Crystal	Symmetry	Case	Method	Result
SrCa2Au3(101)	P4/mmm	13.8 Å thick layer	LDA	density of states N(E) averaged over approximately EF ± 0.2 eV 0.674 states/eV per atom
VRh3(0001)	P63/mmc	12.8 Å thick layer	PBEsol	density of states N(E) averaged over approximately EF ± 0.2 eV 1.030 states/eV per atom
Pu	Fddd	(010) surface, 4.1 Å film	r2SCAN	density of states N(E) averaged over approximately EF ± 0.2 eV 3.233 states/eV per atom
Sc2Zr3Ni2(110)	C2/m	9.3 Å thick layer	HSE06	density of states N(E) averaged over approximately EF ± 0.2 eV 0.772 states/eV per atom
FePd6Au5(010)	Cmmm	17.9 Å thick layer	HSE06	density of states N(E) averaged over approximately EF ± 0.2 eV 0.332 states/eV per atom; spin polarization around the Fermi energy -18.47 %; largest atomic spin magnetic moment 3.890 μ_B
Hf4CuZn(110)	P4/mmm	6.7 Å thick layer	PBEsol	density of states N(E) averaged over approximately EF ± 0.2 eV 1.298 states/eV per atom
HfZrCoAs	P21/m	-	HSE06	density of states N(E) averaged over approximately EF ± 0.2 eV 0.475 states/eV per atom
Ru2NiAl3(110)	P4/mmm	4.2 Å thick layer	r2SCAN	density of states N(E) averaged over approximately EF ± 0.2 eV 0.849 states/eV per atom